Calculated properties

We ran DFT-LDA on an ordered LiCl0.6Br0.4(11-20) slab (space group R-3m, #166) (film 5.4 angstroms in thickness) and found that its average nearest-neighbor distance ⟨d_NN⟩ is 2.456 angstrom, its slab thickness d between the centres of the outermost atoms is 3.859 angstrom and its min. internuclear distance is 2.372 angstrom.
We ran RPBE on WSSe (space group R3m) and found that its hole conductivity effective mass (directional harmonic mean) is 0.699 m_e.
When a silica(110) slab (space group I-4, #82) (film 6.3 angstroms in thickness) is calculated with AM05 (remark: doubtful: it includes the strain energy of another functional's geometry), the surface energy per unit area is 1.68 J m-2. In the lab, SiO2 (amorphous) shows a mean surface energy of 0.26 J/m² (296 K, total surface energy, anhydrous, heat of solution).
We ran DFT (PBE) on neutral interstitial hydrogen (H_i) in ordered Ga0.5Al0.5Sb (space group C2/m, #12) (32-atom host supercell, chemical potentials taken from the elemental phases) and found that its formation enthalpy is 0.71 eV.
When indium monotelluride (space group Fm-3m, #225) is calculated with rVV10, the average DOS within approximately ±0.2 eV of the Fermi level is 0.520 states/eV per atom.
We ran PBE+D3(BJ) on a two-dimensional structure of CaH2O2 (space group P-3m1, #164) (2 layers thick) and found that its ionisation energy is 4.82 eV.
We ran PET-OMat-S (machine-learned potential) on CoRuSi2 (space group P21, #4) (remark: without LO-TO splitting) and found that its highest phonon wavenumber at q = 0 (without LO–TO splitting) is 443 cm^-1.
When Zr2HfN3 (space group I4/mmm, #139) is calculated with DFT (PBE), the a-axis length is 3.235 angstrom and the cell parameter along the c axis is 13.74 angstrom.
When ordered Ba0.5Sr0.5 (space group Pm-3m, #221) is calculated with PET-MAD-S 1.6 (machine-learned potential), the Hill shear modulus is 3.40 GPa, the polycrystalline Young's modulus (Hill) is 8.79 GPa, the enthalpy of mixing ΔH_mix with respect to pure Im-3m strontium and Im-3m barium is 5.525 meV/atom, the Hill-averaged Poisson ratio is 0.295, the longitudinal acoustic velocity (polycrystalline average) is 1.931 km s⁻¹ and the aggregate shear-wave velocity V_S is 1.042 km s⁻¹.
We ran DFT (PBE) on a sheet of FeS and found that its vacuum work function is 4.81 eV.
We ran MACE-MPA-0 (machine-learned potential) on Ta4RuNi (space group I422) and found that its lowest zone-center optical phonon frequency (negative if imaginary) is 49.62 cm^-1.
We ran r2SCAN meta-GGA on a Ga2AlIn3N6(10-10) slab (space group P31m, #157) (film 10.1 angstroms in thickness) and found that its conduction band minimum below the vacuum level is 4.45 eV.